First-principles data

## diffusion of Cl along the Σ11 (113)[11̄0] symmetric tilt GB in fcc Rh
RPBE results
remark: the same calculation in r2SCAN missed its lab check
Em(Cl_Rh–V_Rh) along [11̄0]: 1.55 eV
Em(Cl_Rh–V_Rh) along [332̄]: 2.06 eV
energy barrier for Cl interstitial or interstitialcy migration along [11̄0]: 0.86 eV
energy barrier for Cl interstitial or interstitialcy migration along [332̄]: 1.28 eV

## one Re atom on free-standing monolayer 1H-WSe2 with a vacancy of one W and three of its Se neighbours (cut from the upper face), where it lands from above, in a periodic sheet of 77 atoms
HSE06+rVV10 on r2SCAN+rVV10 geometries results
highest occupied level relative to vacuum on the atom side: -5.51 eV
LUMO level, with the atom-side vacuum level as zero: -4.62 eV